- barium aluminum antimonide Ba3AlSb3 (Cmce): r²SCAN+rVV10 rms displacement at 298 K (Ba, a) 0.122 Å, rms displacement at 298 K (Ba, b) 0.120 Å, rms displacement at 298 K (Ba, c) 0.117 Å, rms displacement at 298 K (Al, a) 0.109 Å, rms displacement at 298 K (Al, b) 0.106 Å, rms displacement at 298 K (Al, c) 0.108 Å
- La2Ta2O7F2 (C2/m): r2SCAN meta-GGA rms displacement at 298 K (La, a) 0.077 Å, rms displacement at 298 K (La, b) 0.065 Å, rms displacement at 298 K (La, c) 0.070 Å, rms displacement at 298 K (Ta, a) 0.064 Å, rms displacement at 298 K (Ta, b) 0.059 Å, rms displacement at 298 K (Ta, c) 0.060 Å